Calculated properties

Within r2SCAN+rVV10, a ferroelectric Pca2_1 HfO2(001) film sandwiched between Ti-terminated TiN(111) electrodes under short-circuit conditions (8 cation planes thick, rock-salt TiN strained to fit the film, abrupt single-domain model, polarization counted from cubic fluorite, with 1/2 O removed and 1/2 F added for each outermost cation at its top interface, polarized toward the top interface, planes counted from the interface that the polarization points away from) (remark: not checked against measurements) is found to have a mean cation Bader charge in cation plane 7 of 2.63 e and a mean cation Bader charge in cation plane 8 of 1.68 e.
Within r2SCAN+rVV10, the Mo(110)/wz-Al0.67Sc0.33N(0001)/Mo(110) heterostructure under short-circuit conditions (8 cation planes thick, ordered alloy with zigzag chains of the rarer cation, bcc Mo strained to fit the film, single domain, with Si in place of all the outermost cations at its top interface, polarized away from the top interface, planes counted from the interface that the polarization points away from) (remark: not checked against measurements; an interface reacted) is found to have a mean cation Bader charge in cation plane 7 of 2.22 e and a mean cation Bader charge in cation plane 8 of 2.04 e.
Within r2SCAN+rVV10, the Pt(111)/wz-AlN(0001)/Pt(111) heterostructure under short-circuit conditions (8 cation planes thick, fcc Pt strained to fit the film, abrupt single-domain model, with 2/3 N added for each outermost cation at its top interface, polarized toward the top interface, planes counted from the interface that the polarization points away from) (remark: not checked against measurements; an electrode reconstructed) is found to have a mean cation Bader charge in cation plane 7 of 2.40 e and a mean cation Bader charge in cation plane 8 of 2.38 e.
Within r2SCAN+rVV10, a shorted capacitor of tetragonal (P4mm) PbZr0.5Ti0.5O3 (001) between Rh-ended RhAl(001) electrodes (17 cation planes thick, ending in (Zr,Ti)O2, ordered alloy, CsCl-type RhAl strained to fit the film, abrupt single-domain model, planes counted from the interface that the polarization points away from) (remark: not checked against measurements; the electrode is strained by up to 5.2%) is found to have a mean cation Bader charge in cation plane 7 of 2.46 e, a mean cation Bader charge in cation plane 8 of 1.40 e, a mean cation Bader charge in cation plane 9 of 2.46 e, a mean cation Bader charge in cation plane 10 of 1.40 e, a mean cation Bader charge in cation plane 11 of 2.46 e and a mean cation Bader charge in cation plane 12 of 1.40 e.
Within r2SCAN+rVV10, the short-circuited Al(110)/Pca2_1-ZrO2(001)/Al(110) heterostructure (8 cation planes thick, fcc Al strained to fit the film, abrupt single-domain model, polarization counted from cubic fluorite, polarized from bottom to top, with one O moved from the film's outermost layer into the electrode at the bottom interface, one per 80 Å², neutral cell, planes counted from the interface that the polarization points away from) (remark: not checked against measurements; the electrode is strained by up to 6.5%; an electrode reconstructed) is found to have a mean cation Bader charge in cation plane 7 of 2.66 e and a mean cation Bader charge in cation plane 8 of 2.14 e.
a shorted capacitor of wurtzite AlN (0001) between RuAl(110) electrodes (8 cation planes thick, CsCl-type RuAl strained to fit the film, abrupt single-domain model, polarized from bottom to top, with one N moved from the film's outermost layer into the electrode at the top interface, one per 83 Å², neutral cell, planes counted from the interface that the polarization points away from) was studied in r2SCAN+rVV10 (remark: not checked against measurements; the electrode is strained by up to 6.2%; an electrode reconstructed), where its mean cation Bader charge in cation plane 7 equals 2.39 e and its mean cation Bader charge in cation plane 8 equals 2.11 e.